O substituting for N in GaAlNAs [Pmc21] (25% O) was studied in GGA-PBE, where its electronic density of states near the Fermi level (within about 0.4 eV) equals 0.134 states/eV per atom.

Within GGA-PBE, a (0001) slab of RhPd₂ (roughly 14 Å in thickness, a {111} face of the cubic parent, outermost palladium substituted with nickel) is found to have a vacuum work function of 4.6 eV.

A (110) slab of Li₃Cl₂I [I4/mmm, #139] (film 11.0 angstroms in thickness) was studied in GGA-PBEsol, where its surface energy per unit area equals 0.0 J m-2.

Within r²SCAN, a N substitutional on S (site 3 of 5) in CdHg₅S₅Se [P3m1, #156] (site fraction 1/15) is found to have a calculated highest occupied to lowest unoccupied eigenvalue gap of 0.000 eV.

ordered Sn₀.₂₅Si₀.₂₅Ge₀.₅ [Fmm2, #42] was studied in GGA-PBE, where its calculated band gap equals 0.0 eV.

Within GGA-PBE, ordered Sc₀.₅Al₀.₅N [Cm, #8] (remark: doubtful: the cell and its end members may not have kept one structure) is found to have an energy relative to the composition-weighted average of AlN and ScN in their P63mc forms of 109.6 meV/atom.

A 2D sheet of ordered InSe₀.₅S₀.₅ [P6₃mc, #186] (1L) was studied in DFT-LDA (remark: doubtful), where its VBM depth below vacuum equals 6.5 eV.

The (001) surface of HfSn [P213] (11.2 Å film) was studied in GGA-PBE, where its vacuum work function equals 3.9 eV.

Neutral Bi on the Te site (site 2 of 6) in a sheet of Bi₃SbTe₆ (supercell of 20 atoms) was studied in GGA-PBE (remark: doubtful: the moment doesn't fit the electron count, so bands are partly filled on this k-mesh), where its net magnetic moment of the simulation cell (spin only) equals 0.546 μ_B and its maximum local spin moment equals 0.066 μ_B.

A neutral Nb interstitial in Ta3NbO10 [Pm] (28-atom cell) was studied in DFT-LDA (remark: doubtful: the moment doesn't fit the electron count, so bands are partly filled on this k-mesh), where its calculated largest eigenvalue gap in the neighborhood of the Fermi level equals 1.940 eV and its calculated highest occupied to lowest unoccupied eigenvalue gap equals 0.000 eV.

S [Pm-3m] was studied in DFT-LDA, where its calculated band gap equals 0.0 eV. Experiment gives S (orthorhombic, Fddd) a band gap of 2.6 eV.

A (11-20) slab of NiCdZnSn [P3m1, #156] (film 4.2 angstroms in thickness) was studied in GGA-PBE (remark: doubtful: it includes the strain energy of another functional's geometry), where its surface energy per unit area equals 0.7 J m-2.

A (0001) slab of hcp Pd [P6₃/mmc, #194] (film 11.4 angstroms in thickness) was studied in GGA-PBEsol, where its surface energy per unit area equals 1.6 J m-2. When Pd (fcc, Fm-3m) is measured, the mean surface energy is 2.1 J/m².

Within HSEsol, SnTe [R-3m, #166] is found to have a calculated band gap of 0.0 eV. In experiments on SnTe (NaCl type, Fm-3m), the band gap is 0.18 eV (at L).

Within DFT-LDA, the (010) surface of IrAgTe4 [P21/c] (9.9 Å film) is found to have a vacuum work function of 4.7 eV.

Within PBE0, ordered CsCl₀.₅Br₀.₅ [R-3m, #166] is found to have a calculated largest eigenvalue gap in the neighborhood of the Fermi level of 6.341 eV and a calculated highest occupied to lowest unoccupied eigenvalue gap of 6.341 eV.

A (0001) slab of Mn₃Sn [P6₃/mmc, #194] (film 6.4 angstroms in thickness) was studied in r2SCAN+rVV10 (remark: doubtful), where its vacuum work function equals 4.4 eV.

TiAsCl [P3m1, #156] (with +1% equibiaxial strain applied parallel to (0001)) was studied in PBE+D3(BJ), where its cell parameter a equals 3.492 Å and its lattice constant c equals 5.870 Å.

A neutral Se vacancy in a sheet of GeSSe (36-atom cell) was studied in PBE+D3(BJ) (remark: doubtful), where its vacuum work function equals 5.1 eV.

Within RPBE, MoSiC₂ [R3m, #160] (remark: doubtful: it includes the strain energy of another functional's geometry) is found to have a formation enthalpy of 0.2 eV/atom.

ordered K₀.₇₅Na₀.₂₅InTe₂ [P422, #89] was studied in r²SCAN, where its crystal density equals 4.893 g/cm3, its nearest-neighbor distance averaged over all atoms equals 3.036 Å, its cell parameter a equals 8.644 Å, its lattice constant c equals 7.360 Å, its avg. distance from K to its 10 NNs equals 3.689 Å and its avg. distance from Na to its 10 NNs equals 3.650 Å.

Al₂SnO₅ [Cmcm, #63] was studied in HSE06@PBE, where its calculated band gap equals 4.9 eV.

Within GGA-PBEsol, a Cd substitutional on Tl in TlIn [R-3m, #166] (site fraction 1/16) (remark: doubtful) is found to have an electronic density of states near the Fermi level (within about 0.4 eV) of 0.664 states/eV per atom.

Within SCAN, a (001) slab of PbSe (approximately 9 Å thick, with Ge on the outermost Pb sites) is found to have a VBM depth below vacuum of 5.4 eV.